Computed values

Compound  System  Functional  Remark  BE(Al 2p3/2) relative to E_vac of the surface prior to adsorption (single-line experimental calibration) [eV]
pristine surface of amorphous Al2O3  surface Al atom (bonded to 5 O; 2.4 Å below the adsorbate-free surface's top heavy atom) beside reacted acetylacetone (enol) (split into C5H7O2 (on Al) and H (on O)), θ = 0.90 nm⁻²  HSE06 ΔSCF on r2SCAN+rVV10 geometries  one small patch, and a learned potential made the glass; its calibration, in a metal, may not carry over; other products may be lower  80.00